LaPbNaBr6 (No. 143) | optB88-vdW | theoretical band gap 2.86 eV
Ga7N2P5 (No. 119), +1.5% uniaxial strain along [001] | DFT-r2SCAN | theoretical band gap 0.66 eV
MoMgN2 (No. 156), P3m1 order with 25% unlike pairs | DFT-HSE06 | theoretical band gap 0.00 eV
In3Ga5P5As3 (Pmm2) | LAK | theoretical band gap 1.44 eV